First-principles data

| compound | space group | system | theory | valence band maximum below the vacuum level [eV] |
|---|---|---|---|---|
| CaI$_{2}$ | - | bromine incorporated on the iodine sublattice in a sheet, 1/24 substitution | HISS | 7.85 |
| LiO$_{2}$RbZn | I$\bar{4}$m2 | (100) slab, t$_{film}$ = 5.2 Å | DFT-r2SCAN | 3.56 |
| ReSTe | P$\bar{1}$ | two-dimensional crystal, 1-layer | revTPSS | 5.05 |
| BaO$_{6}$RhTa | P312 | (11$\bar{2}$0) slab, t$_{film}$ = 10.5 Å | DFT (LDA) | 6.00 |